1T-NbSe2 in P-3m1, Ni substituting for Nb, 1 in 9 / DFT-r2SCAN (remark: doubtful: it includes the strain energy of another functional's geometry) / energy of substitution: 2.38 eV
YCu$_{6}$O$_{8}$Cl in Fm-3m, nickel incorporated on the copper sublattice, 1 of 12 replaced / DFT-HSE06 (remark: doubtful: it includes the strain energy of another functional's geometry) / energy of substitution: -1.40 eV
Mg6In2N in P4/mmm, Sn substituting for In, 1 in 8 / DFT (LDA) (remark: doubtful: it includes the strain energy of another functional's geometry) / energy of substitution: -0.29 eV
ordered CsCl$_{0.75}$Br$_{0.25}$ in Cmmm, iodine incorporated on the chlorine sublattice (site 2 of 2), 1 of 12 replaced / DFT-HSE06 / energy of substitution: 0.75 eV
Ba-Hg-In compound Ba$_{3}$Hg$_{10}$In in C2/m, gold incorporated on the mercury sublattice (10-fold site), 1 of 20 replaced / DFT-PBEsol / energy of substitution: -0.01 eV
SnSi5C6 in Pmm2, Bi substituting for Sn, 1 in 6 / MACE-MPA-0 (machine-learned potential) / energy of substitution: 2.08 eV
InSbTe2 in R3m, As substituting for Te (site 1 of 2), 1 in 14 / DFT-HSE06 (remark: doubtful: it includes the strain energy of another functional's geometry) / energy of substitution: 0.68 eV
wollastonite-type calcium metagermanate, bismuth incorporated on the calcium sublattice (site 3 of 3), 1 of 6 replaced / DFT-r2SCAN / energy of substitution: 6.93 eV
Si7C in I-42m, N substituting for C, 1 in 8 / DFT-r2SCAN / energy of substitution: 0.12 eV
CdHg$_{3}$SeTe$_{3}$ in Amm2, indium incorporated on the mercury sublattice (next to 1 Se and 3 Te), 1 of 12 replaced / DFT-r2SCAN / energy of substitution: -0.24 eV
A15 Ti$_{3}$Ir in Pm-3n, gallium incorporated on the titanium sublattice, 1 of 24 replaced / DFT-HSE06 / energy of substitution: -0.58 eV
Ni6Cu4Sn3Bi in Cm, Ga substituting for Sn (8-fold site), 1 in 9 / PET-OMAD-S (machine-learned potential) / energy of substitution: -0.45 eV
SrNi2Zn3 in P6/mmm, Pt substituting for Ni, 1 in 12 / DFT-HSE06 / energy of substitution: -1.45 eV
arsenic tritelluride in P-1, bismuth incorporated on the arsenic sublattice (3-fold site), 1 of 20 replaced / HSE06+D3(BJ) (remark: doubtful: it includes the strain energy of another functional's geometry) / energy of substitution: -0.51 eV
Hf$_{3}$ZrTiSe$_{10}$ (hafnium zirconium titanium selenide), sulfur incorporated on the selenium sublattice (site 2 of 10) in a sheet, 1 of 20 replaced / DFT-r2SCAN / energy of substitution: -0.40 eV
Zn$_{2}$In$_{2}$S$_{5}$ (zinc indium sulfide) in R3m, selenium incorporated on the sulfur sublattice (next to 1 Zn), 1 of 20 replaced / r²SCAN+D4 / energy of substitution: 0.42 eV
K$_{4}$Cu$_{2}$SbBi in Amm2, selenium incorporated on the antimony sublattice, 1 of 4 replaced / r²SCAN+rVV10 (remark: doubtful: it includes the strain energy of another functional's geometry) / energy of substitution: -0.54 eV
Bi2O2Te in I4/mmm, Sn substituting for Bi, 1 in 10 / DFT-PBEsol / energy of substitution: 0.12 eV
La$_{5}$AlSe$_{8}$ (lanthanum aluminum selenide) in I-4, bromine incorporated on the selenium sublattice (site 1 of 2), 1 of 16 replaced / PET-OMat-S (machine-learned potential) / energy of substitution: 0.26 eV
MgGeP2 in I-42d, Pt substituting for Ge, 1 in 8 / DFT-PBEsol / energy of substitution: 1.12 eV
Li$_{3}$SrTa$_{4}$O$_{12}$ (lithium strontium tantalum oxide) in Im-3, gold incorporated on the lithium sublattice, 1 of 6 replaced / DFT-PBEsol / energy of substitution: 5.33 eV
La-Pt-Zn compound La$_{2}$Pt$_{5}$Zn$_{5}$ in Pmmm, cobalt incorporated on the platinum sublattice (next to 6 Zn), 1 of 10 replaced / PET-OMat-S (machine-learned potential) / energy of substitution: 1.67 eV
Hf3ZrC3N in Cm, P substituting for N (next to 3 Hf and 3 Zr), 1 in 6 / SevenNet-0 (machine-learned potential) / energy of substitution: 2.26 eV
W-Ir-Co compound W$_{2}$IrCo in P4/mmm, iron incorporated on the cobalt sublattice, 1 of 8 replaced / BEEF-vdW (remark: doubtful: it includes the strain energy of another functional's geometry) / energy of substitution: 0.29 eV